Simulation summary

Compound	Symmetry	Method	Volume [Å³/atom]
F7FePdTl2	Imma, #74	PBE+U	17